HfZr₃N₄(100) surface [#44], 6.3 Å slab by r2SCAN => surface energy 2.53 J/m²
V₂ZnAl(110) surface [#123], 9.1 Å slab by PBEsol => surface energy 2.06 J/m²
TaNbCN(010) surface [#8], 7.5 Å slab by r2SCAN (remark: doubtful: it includes the strain energy of another functional's geometry) => surface energy 2.91 J/m²
HfMnGe(101̄0) surface [#189], 17.0 Å slab by PBEsol => surface energy 2.45 J/m²
Na₄SSe(101) surface [#123], 3.8 Å slab by SevenNet-l3i5 (machine-learned potential) => surface energy 0.21 J/m²
rock-salt rubidium chloride(001) surface, 19.6 Å slab by PBEsol => surface energy 0.12 J/m²
hafnium titanate(100) surface [#51], 7.8 Å slab by PET-OMat-S+D3(BJ) (machine-learned potential) => surface energy 1.03 J/m²
PdNiGe2 [Pmn21], (100) surface, 7.0 Å film by PET-OMAD-S (machine-learned potential) => surface energy 1.41 J/m²
IrCu₅(100) surface [#12], 6.3 Å slab by r2SCAN => surface energy 1.75 J/m²
NbP [I41md], (110) surface, 7.0 Å film by LDA (remark: doubtful: it includes the strain energy of another functional's geometry) => surface energy 2.60 J/m²
α-cristobalite silicon dioxide(100) surface [#92], 7.6 Å slab by PBEsol => surface energy 0.49 J/m² [experimental value: SiO2 (phase not stated): mean surface energy = 0.3 J/m²]
Fe₃Co₂Ni(110) surface [#123], 4.0 Å slab by PBEsol => surface energy 2.36 J/m²